Q: What does r2SCAN+rVV10 give for an unsupported (101) nanosheet comprising 5 cationic layers of t-HfO2 (P42/nmc) (indexing cell 3.6 Å × 3.6 Å × 5.2 Å, HF uptake of 1 per 45 Å² per side) (remark: not checked against measurements)?
A: The percentage change from bulk in the separation of cation layers 1 and 2 (labelled from the surface inwards, mean of upper and lower faces) is -0.9 % and the percentage change from bulk in the separation of cation layers 2 and 3 (labelled from the surface inwards, mean of upper and lower faces) is -0.2 %.